Calculated properties

| Compound | Symmetry | Theory | Frequency of the lowest Γ-point optical mode (negative values denote imaginary frequencies) [cm^-1] |
|---|---|---|---|
| La2InTe | R-3m | HSE06 | 91.66 |
| HfScLiCuSn4 | Pmm2 | PET-OMat-S (machine-learned potential) | 56.92 |